Computed values

We ran r2SCAN on La at a substitutional site (14-fold site) in omega-Ti (doped with 11.1% lanthanum) and found that its lattice constant a is 4.723 Å, its lattice constant c is 2.905 Å, its mean distance from the doped site to its 14 nearest neighbours is 3.103 Å and its change in volume per atom is 9.961 %.
When RuAsSe (P2_1) is calculated with r2SCAN, the lattice constant a is 6.120 Å, the lattice constant b is 6.090 Å and the lattice constant c is 6.200 Å.
When ThTa2O7 (C2/m) is calculated with r2SCAN, the lattice constant a is 15.49 Å, the lattice constant b is 3.886 Å and the lattice constant c is 8.352 Å.
When Sc on the Y site in a sheet of Y2CI2 (1 out of 14) is calculated with r2SCAN, the lattice constant a is 3.863 Å, the height between the outermost atoms is 6.968 Å, the mean distance from the doped site to its 3 nearest neighbours is 2.462 Å and the change in area per atom is -0.714 %.
We ran r2SCAN on W4Rh5Zn (P4/mmm) and found that its lattice constant a is 2.758 Å, its lattice constant c is 18.89 Å, its density is 15.21 g/cm³, its mean distance to the nearest neighbour is 2.699 Å and its shortest distance between two atoms is 2.633 Å.
We ran r2SCAN on P substituting for N in La3NTe3 (C2/m) (1 in 4) and found that its lattice constant a is 8.894 Å, its lattice constant b is 13.33 Å, its lattice constant c is 8.003 Å, its mean distance from the doped site to its 4 nearest neighbours is 2.704 Å and its change in volume per atom is 3.515 %.
When Zr3Ta5C8 (C2/m) is calculated with r2SCAN, the lattice constant a is 5.563 Å, the lattice constant b is 3.212 Å and the lattice constant c is 21.14 Å.
We ran r2SCAN on Ga substituting for Ge in pyrite-type GeN2 (Pa-3) (1 in 8) and found that its lattice constant a is 4.697 Å, its mean distance from the doped site to its 6 nearest neighbours is 2.055 Å and its change in volume per atom is 0.920 %.